We ran optB88-vdW//rev-vdW-DF2 on the formation of MoO₂(HCl)(NH₂)Cl* from MoO₂(NH₃)Cl₂* on the Mo/N-terminated (001) surface of β-Mo₂N (remark: this method puts whole depositions too far uphill) and found that its reaction energy with each species adsorbed separately is 1.26 eV.

We ran rev-vdW-DF2 on the reaction Al(CH₃)₃* → Al(CH₃)₂* + CH₃* on Al-terminated γ-TiAl(110) (remark: this method puts whole depositions too far uphill) and found that its reaction energy with each species adsorbed separately is 0.12 eV.

When the reaction [C3H8N]* + HfCl4 → Cl* + [C3H8N]HfCl3* at a full inhibitor layer of trimethylamine (bound by NMe3 → C3H8N* + ½ H2; 3.2 per nm²) on bare (0001) face of ruthenium (supercell area of 1.57 nm²) is calculated with rev-vdW-DF2//r2SCAN+rVV10 (remark: not checked against measurements), the E(adsorbed products) − E(separated reactants) is -0.92 eV.

We ran r2SCAN+rVV10 on the reaction Zn-O + H2O → Zn-OH + H-O of one molecule with one Zn-O bond in vitreous Zn₂SiO₄ (on average for 3 bonds taken as representative) (remark: this method missed its lab check on reaction energies; a learned potential made the glass; the search is unsure in glasses with a metal; many such bonds gave no path; at some sites the attacked bond doesn't fully break; at some sites it includes a lasting rearrangement of the glass) and found that its energy of reaction from the separated gas molecule and glass, negative when energetically favored is 0.26 eV.

When the reaction chd* → cyclo[CH2CHCHCHCHCH]* + H* on Si-terminated hexagonal MoSi2(10-11) (chd: 1,3-cyclohexadiene) is calculated with RPBE//rev-vdW-DF2 (remark: not checked against measurements), the reaction energy with each species adsorbed separately is 0.57 eV.

We ran rev-vdW-DF2 on splitting of chemisorbed CH₃NCCH₂ into adsorbed CH₃NCCH and a hydrogen adatom on Al-terminated RuAl(100) (remark: not checked against measurements) and found that its reaction energy with each species adsorbed separately is 0.62 eV.

We ran r2SCAN+rVV10 on the reaction BH2* → BH* + H* (decomposition of an adsorbed fragment; the group's H moves to a surface Si atom that is three or more bonds from its site, and its B atom bonds to a surface Si atom that is two bonds from its site) at the two atoms of one dimer (Si-BH2 and Si-H) on otherwise clean Si(001)-2×1, strained by −3.0% in its plane (2.22 nm² cell) (remark: not checked against measurements; the surface rearranged as it relaxed) and found that its reaction energy into the product at the optimal site identified is -0.76 eV.

We ran r2SCAN+rVV10 on the reaction O-H* + AlMe2(OiPr) → O-AlMe2* + iPrOH (AlMe2(OiPr) = isopropoxodimethylaluminium) at a full inhibitor layer of acetylacetone (enol) (bound by Hacac + OH* → C5H7O2* + H2O; 3.6 per nm²), less one molecule per cell, on amorphous Al₂O₃ surface with an OH density of 7.2 nm⁻² (supercell area of 1.11 nm²) (remark: not checked against measurements; one patch of a glass that a learned potential made; the slab has a lower form) and found that its reaction energy to the fully separated products, referenced to the separated reactants is -1.02 eV.

When the reaction Mo(C6H6)2 → C12H11Mo* + H* (by C-H scission) at a full inhibitor layer of (dimethylamino)trimethylsilane (bound by SiMe3(NMe2) → SiC5H14N* + ½ H2; 2.0 per nm²) on bare Mo(110) (1.54 nm² cell) is calculated with rev-vdW-DF2//r2SCAN+rVV10 (remark: not checked against measurements; a structure isn't fully relaxed; the inhibitors move aside, over an unknown barrier), the E(adsorbed products) − E(separated reactants) is -0.55 eV.

When the surface reaction SiHOC(CF₃)(CHC(CF₃)(O))(ads) → hfac(ads) + SiH(ads) on Cu(111) (hfac: hexafluoroacetylacetonate) is calculated with optB88-vdW//rev-vdW-DF2 (remark: not checked against measurements), the reaction energy with each species adsorbed separately is 0.42 eV.

We ran rev-vdW-DF2 on splitting of chemisorbed CH₃CH₂CH into adsorbed CH₃CH₂C and a hydrogen adatom on Si-terminated Mo₃Si(110) (remark: not checked against measurements) and found that its reaction energy with each species adsorbed separately is 0.22 eV.

When the reaction N-H* + MoOF4 → N-MoOF3* + HF on β-Si₃N₄(0001) slab carrying 6.0 OH and 6.0 NH surface groups per nm² (supercell area of 1.50 nm²) is calculated with HSE06-D3(BJ)//r2SCAN+rVV10 (remark: not checked against measurements; other bonds change too; the slab has a lower form), the reaction energy to the fully separated products, referenced to the separated reactants is 0.04 eV.

When the surface reaction SiH₄_ads + Cl_ads → SiH₃_ads + HCl_ads on Si-terminated tetragonal WSi₂(112) is calculated with rev-vdW-DF2 (remark: not checked against measurements), the reaction energy with each species adsorbed separately is 0.68 eV.

When the reaction Mg-O-H* + Hf(NMe2)4 → Mg-O-Hf(NMe2)3* + HNMe2 (next cycle's ligand exchange; following O-H* + MgCp2 → O-Mg(C5H5)* + CpH and then O-Mg(C5H5)* + H2O → O-Mg(OH)* + CpH; the grafted Mg is bonded to two O and one OH of the surface) on SiO₂(101) surface (α-cristobalite) bearing 4.9 OH/nm² as single silanols (surface supercell of 1.63 nm²) is calculated with rev-vdW-DF2//r2SCAN+rVV10 (remark: not checked against measurements; the reference surface relaxed to a lower form), the reaction energy with both reactants and products at infinite separation is -0.96 eV, the ΔE_rxn from the separated reactants to the adsorbed products, prior to desorption is -2.09 eV and the energy needed to release the adsorbed product into the gas phase is 1.13 eV.

When decomposition of surface-bound Ir(CH₃C(O)CC(CH₃)O) to adsorbed Ir and adsorbed CH₃C(O)CC(CH₃)O on iridium (211) is calculated with rev-vdW-DF2 (remark: this method puts whole depositions too far uphill), the reaction energy with each species adsorbed separately is -0.19 eV.

We ran RPBE//rev-vdW-DF2 on SiCl₃I* → SiCl₃* + I* on the Si-terminated C54-TiSi₂(111) surface (remark: not checked against measurements) and found that its reaction energy with each species adsorbed separately is -0.66 eV.

When the reaction RhCp(CO)* → Rh(Cp)* + CO* on Si-terminated MnP-type RhSi(011) (axes b < a < c) is calculated with RPBE//rev-vdW-DF2 (remark: this method puts whole depositions too far uphill), the reaction energy with each species adsorbed separately is -0.27 eV.

We ran r2SCAN+rVV10//rev-vdW-DF2 on the reaction PH3* → PH2* + H* on Al/Ir-terminated IrAl(110) (remark: not checked against measurements) and found that its reaction energy with each species adsorbed separately is -0.93 eV.

We ran optB88-vdW//rev-vdW-DF2 on the reaction SiH2OC(CH3)(CHC(CH3)(O))* → SiHOC(CH3)(CHC(CH3)(O))* + H* on Co/Si-terminated CoSi2(110) (remark: not checked against measurements) and found that its reaction energy with each species adsorbed separately is 0.13 eV.

We ran RPBE//rev-vdW-DF2 on the reaction Ta(CH3)3Cl* + AlH(CH3)2Cl* → TaH(CH3)3Cl* + Al(CH3)2Cl* on Al-terminated Al3Ta(110) (remark: this method puts whole depositions too far uphill) and found that its reaction energy with each species adsorbed separately is 0.17 eV.

We ran r2SCAN+rVV10 on the reaction O-[C3H9Si]* + Hf(OtBu)4 → O-Hf(OtBu)3* + [C3H9Si]OtBu (Hf(OtBu)4 = tetrakis(tert-butoxo)hafnium) at a full inhibitor layer of (dimethylamino)trimethylsilane (bound by SiMe3(NMe2) + H* → SiC3H9* + C2H7N; 2.5 per nm²), less one molecule per cell, on amorphous HfO₂ surface with an OH density of 6.7 nm⁻² (supercell area of 1.19 nm²) (remark: not checked against measurements; one patch of a glass that a learned potential made) and found that its E(adsorbed products) − E(separated reactants) is -0.73 eV.

We ran rev-vdW-DF2 on the reaction Zr(N(CH3)2)2(Cp)* → Zr(N(CH3)2)(Cp)* + N(CH3)2* on Si-terminated ZrSi2(021) (axes c < a < b) (remark: this method puts whole depositions too far uphill) and found that its reaction energy with each species adsorbed separately is -0.84 eV.

We ran r2SCAN+rVV10//rev-vdW-DF2 on the reaction CH₃N(CH₂)CCHN(CH₂)CH₂(a) → CH₃N(CH)CCHN(CH₂)CH₂(a) + H(a) on δ-Ni₂Si(100), Ni termination, b < a < c axis convention (remark: not checked against measurements) and found that its reaction energy with each species adsorbed separately is 0.18 eV.

We ran r2SCAN+rVV10//rev-vdW-DF2 on the reaction Ni(acac)* → Ni* + acac* on Ni/Si-terminated NiSi(111) (acac: acetylacetonate) (remark: this method puts whole depositions too far uphill) and found that its reaction energy with each species adsorbed separately is -0.41 eV.